DFT-r2SCAN run on BaSrAuGe [R3m] finished: atomic volume = 38 Å3/atom
DFT-r2SCAN run on chalcopyrite magnesium germanium phosphide finished: atomic volume = 22 Å3/atom
MACE-MPA-0 (machine-learned potential) run on HfZr₂GeO₈ [Cmm2] finished: atomic volume = 12 Å3/atom
DFT-r2SCAN run on Cu₂Pt₃ [P3̄m1] finished: atomic volume = 15 Å3/atom
DFT-PBEsol run on ordered AlAs₀.₈Sb₀.₂ [I4̄], -0.8% uniaxial strain along [001] finished: atomic volume = 24 Å3/atom
optB88-vdW run on LaPdGa₂Si [Imm2] finished: atomic volume = 20 Å3/atom
r2SCAN+rVV10 run on CdI2-type VI2 [P-3m1] finished: atomic volume = 32 Å3/atom
Stillinger-Weber (force field) run on Cd₆ZnTe₇ [R3m] finished: atomic volume = 33 Å3/atom
r2SCAN+D3(BJ)-ATM run on Ca₃ZnO₄ [Pm] finished: atomic volume = 15 Å3/atom
LAK run on Sc₂ZnAg [Fm3̄m] finished: atomic volume = 20 Å3/atom
AM05 run on ZrTi₂Ru₃ [P4/mmm] finished: atomic volume = 15 Å3/atom
DFT-PBEsol run on GaAlSe₃ [Cc] finished: atomic volume = 25 Å3/atom